Task: estimate the LDA result for monoclinic (P21/c) Hf0.5Zr0.5O2 with Se on 3.12% of the anion sites (stress-free, one quasi-random Hf16Zr16O62Se2 cell).
Answer: mean static permittivity (at fixed strain) 20.1, lowest principal static permittivity (at fixed strain) 16.2, middle principal static permittivity (at fixed strain) 21.5 and highest principal static permittivity (at fixed strain) 22.7

Q: What does r2SCAN give for N-substituted o-ZrO₂ (Pca2₁, polar) with N on 3.12% of anion sites and compensating vacancies on 1.56% of O sites ((001) film at 0% biaxial strain, Zr32O61N2 cell) (remark: not checked against measurements)?
A: The mean static permittivity (at fixed strain) is 25.7, the static permittivity normal to the film (at fixed strain) is 28.1, the mean optical permittivity is 5.12, the static permittivity along the long axis a (at fixed strain) is 22.0, the static permittivity along b (at fixed strain) is 27.0 and the static permittivity along the polar axis c (at fixed strain) is 28.1.

Task: estimate the r2SCAN result for cation-codoped polar orthorhombic ZrO₂ containing Ge (3.12% of cation sites) and Ti (3.12% of cation sites) (stress-free, one quasi-random Zr30GeTiO64 cell).
Answer: mean static permittivity (at fixed strain) 28.3, static permittivity along the long axis a (at fixed strain) 21.9, static permittivity along b (at fixed strain) 31.2 and static permittivity along the polar axis c (at fixed strain) 31.9

Task: estimate the LDA result for ZrO₂, tetragonal, S.G. P42/nmc, cation sites 6.25% Al and 6.25% Ta (clamped to the polar phase's (001) plane at +2% biaxial strain, in its own lowest orientation, one quasi-random Zr28Al2Ta2O64 cell) (remark: the same calculation in r2SCAN+rVV10 missed its lab check; the tetragonal cell is distorted, and is tetragonal only on average).
Answer: mean static permittivity (at fixed strain) 29.5, static permittivity normal to the film (at fixed strain, with its fourfold axis in the film's plane) 33.6, lowest principal static permittivity (at fixed strain) 18.8, middle principal static permittivity (at fixed strain) 33.6 and highest principal static permittivity (at fixed strain) 36.0